Formula; Symmetry; experimental value; Theory; Result
Tl2ReTc3O16; P-1; -; r2SCAN+rVV10; "density 5.33 g/cm³; energy above competing phases 16 meV/atom; cohesive energy 4.97 eV/atom"
SiB5CP5; P3m1; -; r2SCAN+rVV10; "density 3.02 g/cm³; cohesive energy 5.56 eV/atom"
Cu2HgGeTe2S2; Fmm2; -; r2SCAN+rVV10; "density 6.29 g/cm³; energy above competing phases 80 meV/atom; cohesive energy 3.22 eV/atom; states at Fermi level 0.02 per eV per atom"
RuSeS; Pmn21; -; DFT (r2SCAN); "density 6.96 g/cm³; energy above competing phases 43 meV/atom; cohesive energy 4.49 eV/atom"
Ba2LuHfHO5; Pmc21; -; DFT (r2SCAN); "density 7.77 g/cm³; energy above competing phases 5 meV/atom; cohesive energy 6.29 eV/atom"
Ba3(AsO4)2; R-3m; density 5.6 g/cm³ (trigonal); DFT (r2SCAN); "density 5.57 g/cm³; energy above competing phases -171 meV/atom; cohesive energy 5.18 eV/atom"
V2Si2O8(OH)2·H2O; P21212; -; r2SCAN+U+rVV10; "density 2.82 g/cm³; energy above competing phases 38 meV/atom"
Ag2Te; I4132; "Ag2Te (P21/c): cohesive energy 2.82 eV per atom (heats of formation); Ag2Te (hessite, P21/c): density 8.4 g/cm³ (calculated from X-ray cell)"; r2SCAN+rVV10; "density 8.16 g/cm³; energy above competing phases 27 meV/atom; cohesive energy 2.98 eV/atom"
MgZn2F6; P42/mnm; -; DFT (r2SCAN); "density 4.39 g/cm³; energy above competing phases 2 meV/atom; cohesive energy 4.11 eV/atom"
Rb2P3; Fmmm; -; r2SCAN+rVV10; "density 2.81 g/cm³; energy above competing phases -46 meV/atom; cohesive energy 3.03 eV/atom"
CaTe2O7; P3121; -; DFT (r2SCAN); "density 5.12 g/cm³; energy above competing phases 63 meV/atom; cohesive energy 4.14 eV/atom"
TlLaS2; R-3m; -; r2SCAN+rVV10; "density 5.87 g/cm³; energy above competing phases 5 meV/atom; cohesive energy 4.91 eV/atom"